With LAK with a full core hole on r2SCAN geometries, we obtain for an O atom (of a hydroxyl; neighbours Zn at 1.96 Å (which has 4 O), In at 2.17 Å (6 O); H at 0.983 Å; 0.98 Å from the defect) at interstitial H (charge +1; as a hydroxyl; nearest metals Zn at 2.3 Å, Ga at 2.4 Å, In at 2.5 Å, In at 2.8 Å and Zn at 3.0 Å) in amorphous InGaZnO₄ cooled from the melt at 3 K/ps (remark: such values missed their lab check; a learned potential made the glass; includes a lasting rearrangement of the glass) a change in oxygen K-edge X-ray absorption onset energy from that of the same atom without the defect of 1.55 eV and an O K-edge absorption centroid shift relative to the same atom without the defect of 0.58 eV.